Calculated properties

r2SCAN gives a Zn atom (with a share of the trapped electrons; neighbours O at 1.89 and 1.95 Å; nearest metal Ga at 2.34 Å; 2.74 Å from the defect) at interstitial H (charge -1; as a hydroxyl; nearest metals Ga at 2.4 Å, Zn at 2.5 Å, Ga at 2.5 Å, Zn at 2.7 Å and Zn at 2.8 Å) in amorphous InGaZnO4 cooled from the melt at 3 K/ps (remark: such values missed their lab check; a learned potential made the glass; it may ionize in a larger cell; metals trap two of the electrons, and in HSE06 such forms are almost never as stable as charge +1; includes a lasting rearrangement of the glass) a C_Q (e²qQ/h) of ⁶⁷Zn of 47.3 MHz and an EFG asymmetry parameter η of 0.72. LAK on r²SCAN geometries predicts that a Zn atom (bonded to 4 O; 3.31 Å from the defect) at interstitial H (charge +1; as a hydroxyl; nearest metals Zn at 2.3 Å, Ga at 2.4 Å, Zn at 2.7 Å, In at 2.8 Å and Ga at 2.9 Å) in amorphous phase of In-Ga-Zn-O with 3:1:2 cation stoichiometry (remark: such values missed their lab check; a learned potential made the glass; the sign means little, as η is near 1) has a C_Q (e²qQ/h) of ⁶⁷Zn of -22.2 MHz. HSE06 on r²SCAN geometries gives a Zn atom (bonded to 4 O at 1.95 to 2.08 Å) in amorphous In-Ga-Zn oxide (In:Ga:Zn = 1:1:4) (defect-free, quenched sample 4) (remark: such values missed their lab check; a learned potential made the glass) a C_Q (e²qQ/h) of ⁶⁷Zn of 17.2 MHz. LAK on r²SCAN geometries gives a Zn atom (bonded to 4 O; 3.96 Å from the defect) at an O vacancy (charge +2; the missing O was bonded to 3 In and 1 Zn; nearest metals Zn at 1.7 Å, In at 2.6 Å, In at 2.7 Å, In at 2.8 Å and Zn at 3.2 Å) in a-In-Zn-O (cation ratio In:Zn = 1:3) (remark: such values missed their lab check; a learned potential made the glass; includes a lasting rearrangement of the glass) a C_Q (e²qQ/h) of ⁶⁷Zn of 25.4 MHz.